{"compound": "rhombohedral ordered Sn1.5GeSi0.5N4", "space_group": "R3m, #160", "system": "under 6 GPa", "method": "r2SCAN", "remark": "without LO-TO splitting", "top zone-centre optical mode [cm-1]": 836}
{"compound": "TaNi2Al3", "space_group": "P4/mmm", "method": "r2SCAN", "lattice parameter a [angstrom]": 2.853, "cell parameter along the c axis [angstrom]": 9.797, "D_calc [g/cm3]": 7.898, "average nearest-neighbor distance [angstrom]": 2.532, "average distance between Al and its 4 nearest neighbours [angstrom]": 2.471}
{"compound": "YNiRh", "space_group": "P-6m2", "method": "HSE06", "C13 [GPa]": 76.23, "C33 [GPa]": 136.9, "C44 [GPa]": 40.79, "Poisson's ratio (Hill)": 0.348, "polycrystalline P-wave velocity [km/s]": 4.788, "speed of sound (shear waves, polycrystal) [km/s]": 2.314}
{"compound": "Fe3TiSi2", "space_group": "P-3m1", "method": "PBEsol", "remark": "doubtful", "CBM effective mass [m_e]": 1.70}
{"compound": "cubic La-Y-Ir compound LaYIr4", "space_group": "F-43m, #216", "method": "mBEEF", "remark": "doubtful: the average over energy may be far from the value at the Fermi level itself, and can even change the other way", "mean density of states in a window of roughly ±0.2 eV centred on EF [states/eV per atom]": 0.656}
{"compound": "tetragonal beryllium magnesium zinc sulfide BeMg2ZnS4", "space_group": "P-42m, #111", "method": "PBEsol", "remark": "doubtful", "reciprocal of the direction-averaged inverse hole effective mass [m_e]": 0.611}
{"compound": "Sc4S3O5", "space_group": "Cm", "method": "PBEsol", "one-third of the trace of the high-frequency dielectric tensor": 5.485, "directionally averaged long-wavelength refractive index": 2.342}
{"compound": "K3Zn2F7", "space_group": "I4/mmm", "system": "+2.4% biaxial strain in the (100) plane", "method": "HSE06+BSE", "Eb (lowest direct exciton) [eV]": 1.419, "lowest bright exciton energy [eV]": 6.457, "refractive index at 589 nm including excitonic effects": 1.508}